Within r2SCAN meta-GGA, the (10-10) surface of Ag3In (P-3m1) (5.2 Å film) (remark: doubtful) is found to have an average DOS within approximately ±0.2 eV of the Fermi level of 0.346 states/eV per atom. Within DFT (PBEsol), ordered RhSi₀.₅Ge₀.₅(010) (Pmc2₁) (6.4 Å film) is found to have an average DOS within approximately ±0.2 eV of the Fermi level of 0.405 states/eV per atom. InAu₂Bi(112̄0) (P6̄m2) (4.4 Å film) was studied in DFT (PBE) (remark: doubtful), where its average DOS within approximately ±0.2 eV of the Fermi level equals 0.688 states/eV per atom. A (001) film of MnB (about 8 Å thick, with Fe for the outermost Mn) was studied in revPBE, where its average DOS within approximately ±0.2 eV of the Fermi level equals 0.620 states/eV per atom, its spin polarisation near the Fermi level equals 6.19 % and its highest spin magnetic moment among all atomic sites equals 2.281 Bohr magnetons. Within DFT (PBEsol), γ''-Ni₃Nb(100) (3.6 Å film) is found to have an average DOS within approximately ±0.2 eV of the Fermi level of 1.567 states/eV per atom. Within DFT (PBE), SrPdZnSi₂ (I4̄m2) is found to have an average DOS within approximately ±0.2 eV of the Fermi level of 0.322 states/eV per atom. Within DFT-LDA, a two-dimensional structure of 1T-TiTe₂ (2 layers) is found to have an average DOS within approximately ±0.2 eV of the Fermi level of 0.445 states/eV per atom. LaFeSi(100) (P4/nmm) (6.1 Å film) was studied in DFT (PBE) (remark: doubtful), where its average DOS within approximately ±0.2 eV of the Fermi level equals 1.186 states/eV per atom.